DFT results

HSE gives B on N's site next to Si on B's site in h-BN in P63/mmc (at the measured lattice, charge 0, spin 1/2, about Cs symmetry, nucleus: B with 2 B at 1.61 Å and 1 Si at 1.76 Å, part of the defect and with the most spin) (remark: in a test radical the isotropic part was over 25% off the all-electron value) a smallest-magnitude principal value of the ¹¹B hyperfine tensor of 219 MHz, a ¹¹B principal hyperfine component A2 (intermediate in magnitude) of 220 MHz, a ¹¹B principal hyperfine component Azz (largest in magnitude) of 288 MHz and a core contribution to A_iso(¹¹B) of -23.6 MHz.